Computed values

Y2CoAuC (P4/mmm, no. 123) by r2SCAN meta-GGA -> number of electrons in occupied 2p states per C atom 3.5, centre of gravity of the occupied C 2p states with respect to the Fermi energy -3.45 eV
Rb2GaTe3O12 (R-3m) by r2SCAN meta-GGA -> number of electrons in occupied 5s states per Te atom 0.7, centre of gravity of the occupied Te 5s states with respect to the Fermi energy -9.77 eV, number of electrons in occupied 5p states per Te atom 1.3, centre of gravity of the occupied Te 5p states with respect to the Fermi energy -5.70 eV, number of electrons in occupied 2p states per O atom 5.0, centre of gravity of the occupied O 2p states with respect to the Fermi energy -2.39 eV
Ag2MgSnTe4 (I-42m, no. 121) by r²SCAN+rVV10 -> number of electrons in occupied 4d states per Ag atom 9.9, Ag 4d-band center vs. VBM (occupied states) -3.89 eV, number of electrons in occupied 5s states per Sn atom 1.4, Sn 5s-band center vs. VBM (occupied states) -8.23 eV, number of electrons in occupied 5p states per Sn atom 2.2, number of electrons in occupied 5s states per Te atom 1.8
Pt6Ga8Ge (R-3, no. 148) by r2SCAN meta-GGA -> number of electrons in occupied 5d states per Pt atom 9.0, centre of gravity of the occupied Pt 5d states with respect to the Fermi energy -4.20 eV, number of electrons in occupied 4s states per Ga atom 1.1, centre of gravity of the occupied Ga 4s states with respect to the Fermi energy -7.28 eV, number of electrons in occupied 4p states per Ga atom 2.0, centre of gravity of the occupied Ga 4p states with respect to the Fermi energy -4.59 eV
Nb2Rh3In (P4/mmm) by r2SCAN meta-GGA -> number of electrons in occupied 5p states per In atom 2.1, centre of gravity of the occupied In 5p states with respect to the Fermi energy -4.04 eV
Tl2MgRh3F12 (R-3m) by r2SCAN meta-GGA -> number of electrons in occupied 6s states per Tl atom 1.9, centre of gravity of the occupied Tl 6s states with respect to the Fermi energy -5.02 eV, number of electrons in occupied 6p states per Tl atom 0.3, centre of gravity of the occupied Tl 6p states with respect to the Fermi energy -5.69 eV, number of electrons in occupied 4d states per Rh atom 7.2, centre of gravity of the occupied Rh 4d states with respect to the Fermi energy -2.93 eV
Sc2V4Si5 (Ibam) by r2SCAN meta-GGA -> number of electrons in occupied 3d states per Sc atom 2.1, centre of gravity of the occupied Sc 3d states with respect to the Fermi energy -2.11 eV, number of electrons in occupied 3d states per V atom 4.1, centre of gravity of the occupied V 3d states with respect to the Fermi energy -1.73 eV, number of electrons in occupied 3p states per Si atom 3.0, centre of gravity of the occupied Si 3p states with respect to the Fermi energy -3.36 eV
MnRu6Si5 (Cmmm, no. 65) by r2SCAN meta-GGA -> number of electrons in occupied 3d states per Mn atom 5.6, centre of gravity of the occupied Mn 3d states with respect to the Fermi energy -3.05 eV, number of electrons in occupied 4d states per Ru atom 7.6, centre of gravity of the occupied Ru 4d states with respect to the Fermi energy -3.28 eV, number of electrons in occupied 3p states per Si atom 2.6, centre of gravity of the occupied Si 3p states with respect to the Fermi energy -5.24 eV
PtAuIn (Pmc21, no. 26) by r2SCAN meta-GGA -> number of electrons in occupied 5d states per Pt atom 9.1, centre of gravity of the occupied Pt 5d states with respect to the Fermi energy -3.58 eV, number of electrons in occupied 5d states per Au atom 9.7, centre of gravity of the occupied Au 5d states with respect to the Fermi energy -4.43 eV, number of electrons in occupied 5s states per In atom 1.3, centre of gravity of the occupied In 5s states with respect to the Fermi energy -6.02 eV
MgAg12Al3 (P4/mmm) by r2SCAN meta-GGA -> number of electrons in occupied 4d states per Ag atom 9.8, centre of gravity of the occupied Ag 4d states with respect to the Fermi energy -5.23 eV, number of electrons in occupied 3p states per Al atom 2.6, centre of gravity of the occupied Al 3p states with respect to the Fermi energy -3.46 eV
Ni3MnCr2(PO4)6 (R3, no. 146) by r²SCAN+U -> number of electrons in occupied 3d states per Ni atom 8.1, Ni 3d-band center vs. VBM (occupied states) -2.75 eV, number of electrons in occupied 3d states per Mn atom 4.8, Mn 3d-band center vs. VBM (occupied states) -4.80 eV, number of electrons in occupied 3d states per Cr atom 4.0, Cr 3d-band center vs. VBM (occupied states) -2.87 eV
RbCr4TiSe8 (C2/m, no. 12) by r2SCAN meta-GGA -> number of electrons in occupied 4p states per Se atom 4.7, centre of gravity of the occupied Se 4p states with respect to the Fermi energy -3.58 eV
C16H10ClNO2 (P-1, no. 2) by r²SCAN+rVV10 -> number of electrons in occupied 2p states per C atom 2.7, C 2p-band center vs. VBM (occupied states) -4.86 eV, number of electrons in occupied 1s states per H atom 0.7, H 1s-band center vs. VBM (occupied states) -5.93 eV, number of electrons in occupied 2p states per O atom 4.6, O 2p-band center vs. VBM (occupied states) -3.44 eV
Mo2FeGaN (P4/mmm, no. 123) by r2SCAN meta-GGA -> number of electrons in occupied 4p states per Ga atom 2.3, centre of gravity of the occupied Ga 4p states with respect to the Fermi energy -3.57 eV, number of electrons in occupied 2p states per N atom 4.0, centre of gravity of the occupied N 2p states with respect to the Fermi energy -7.00 eV
V6O7F5 (P1, no. 1) by r²SCAN+U -> number of electrons in occupied 3d states per V atom 3.0, V 3d-band center vs. VBM (occupied states) -2.70 eV, number of electrons in occupied 2p states per O atom 4.9, O 2p-band center vs. VBM (occupied states) -4.26 eV, number of electrons in occupied 2p states per F atom 5.6, F 2p-band center vs. VBM (occupied states) -6.74 eV
HfTa2Fe9 (R-3m, no. 166) by r2SCAN meta-GGA -> number of electrons in occupied 5d states per Hf atom 3.1, centre of gravity of the occupied Hf 5d states with respect to the Fermi energy -2.64 eV, number of electrons in occupied 5d states per Ta atom 4.1, centre of gravity of the occupied Ta 5d states with respect to the Fermi energy -2.80 eV, number of electrons in occupied 3d states per Fe atom 6.8, centre of gravity of the occupied Fe 3d states with respect to the Fermi energy -2.69 eV